r2SCAN+rVV10 with PBEsol's Born charges and ε∞ predicts that rutile TiO₂ with 1 Ti replaced by Al and 1 interstitial hydrogen in a supercell of 8 formula units (lowest-energy site configuration examined, film of (110) orientation biaxially strained to +2%, P1 space group, axes as in ideal rutile with b ≥ a, single domain at 0 K with the cell held fixed) (remark: this method missed its lab check; the cell is polar, so this may be a frozen ferroelectric's response; undoped rutile TiO2 comes out much too soft) has a lowest principal static permittivity of 80.9, a middle principal static permittivity of 105 and a highest principal static permittivity of 540.
DFT (PBEsol) predicts that TiO₂:Sn (rutile, 5 Sn_Ti in 8 f.u.) (one quasi-random cell, stress-free, space group Imm2, the ideal rutile cell's axes a ≤ b, single domain at 0 K and fixed strain) (remark: the same calculation in r2SCAN+rVV10 missed its lab check; undoped rutile TiO2 comes out much too soft) has a lowest principal static permittivity of 25.3, a middle principal static permittivity of 27.2 and a highest principal static permittivity of 29.4.